Computed values

Calculations on Ca2Co11O22 (P1) with r2SCAN+U (remark: the magnetic order is undecided) yield a highest magnetic moment on any atom of 1.04 Bohr magnetons, a spontaneous magnetization of 0.03 T and an energy by which FM order is favored over the best competing order of -18 meV per magnetic atom.

With r2SCAN, we obtain for BiAlSe2 (I4/mcm, No. 140) a highest magnetic moment on any atom of 0.34 Bohr magnetons, a spontaneous magnetization of 0.00 T, a Fermi-level spin polarization magnitude of 0.00 % and an energy by which FM order is favored over the best competing order of -18 meV per magnetic atom.

With r2SCAN+U, we obtain for Ba4SrFeRu2O12 (Fmm2, No. 42) a highest magnetic moment on any atom of 3.04 Bohr magnetons, a spontaneous magnetization of 0.00 T and an energy by which FM order is favored over the best competing order of -55 meV per magnetic atom.

With r2SCAN, we obtain for Li2Ca5Sc4O10 (R-3m, No. 166) a highest magnetic moment on any atom of 0.10 Bohr magnetons, a spontaneous magnetization of 0.04 T and a Fermi-level spin polarization magnitude of 1 %.

Calculations on Hf2TiTc (Fm-3m, No. 225) with PBEsol (remark: the magnetic order is undecided) yield a highest magnetic moment on any atom of 0.91 Bohr magnetons, a spontaneous magnetization of 0.00 T, a Fermi-level spin polarization magnitude of 0.00 % and an energy by which FM order is favored over the best competing order of -1 meV per magnetic atom.

Calculations on Mn4Al3Si5 (P4mm, No. 99) with r2SCAN (remark: the magnetic order is undecided) yield a highest magnetic moment on any atom of 1.00 Bohr magnetons and an energy by which FM order is favored over the best competing order of -1 meV per magnetic atom.

With r2SCAN, we obtain for Rb3KLi2Fe2F12 (R3m) a highest magnetic moment on any atom of 4.04 Bohr magnetons, a spontaneous magnetization of 0.00 T and an energy by which FM order is favored over the best competing order of -1 meV per magnetic atom.

Calculations on Co4RhIr (P4/mmm, No. 123) with r2SCAN yield a highest magnetic moment on any atom of 2.19 Bohr magnetons, a spontaneous magnetization of 1.61 T, a Fermi-level spin polarization magnitude of 67 % and an energy by which FM order is favored over the best competing order of 115.5 meV per magnetic atom.